| compound | symmetry | theory | result |
|---|---|---|---|
| Zr₂BS MAX phase | - | DFT-r2SCAN | electrical resistivity due to phonon scattering at 300 K in the direction of highest conductivity, calculated with r²SCAN 19.62 μΩ-cm; r2SCAN electrical resistivity anisotropy ratio (max/min) 7.99; phonon-limited resistivity at 77 K from the Ziman formula (r2SCAN) 2.78 μΩ-cm; phonon-limited (1/ρ)(dρ/dT) at T = 300 K from r2SCAN 0.423 % per K; Drude momentum relaxation time at T = 300 K calculated with r²SCAN 10.7 fs; unscreened plasma frequency ω_p from the r²SCAN functional 4.07 eV |
| Sc3PS2 | Immm | DFT-r2SCAN | electrical resistivity due to phonon scattering at 300 K in the direction of highest conductivity, calculated with r²SCAN 16.02 μΩ-cm |
| Hf₂Ge | I4/mcm | DFT-r2SCAN | electrical resistivity due to phonon scattering at 300 K in the direction of highest conductivity, calculated with r²SCAN 13.45 μΩ-cm; r2SCAN electrical resistivity anisotropy ratio (max/min) 2.62; phonon-limited resistivity at 77 K from the Ziman formula (r2SCAN) 3.92 μΩ-cm; phonon-limited (1/ρ)(dρ/dT) at T = 300 K from r2SCAN 0.356 % per K; Drude momentum relaxation time at T = 300 K calculated with r²SCAN 14.7 fs; unscreened plasma frequency ω_p from the r²SCAN functional 3.82 eV |
| Ag₃O | P3̄1m | DFT-r2SCAN | electrical resistivity due to phonon scattering at 300 K in the direction of highest conductivity, calculated with r²SCAN 42.55 μΩ-cm |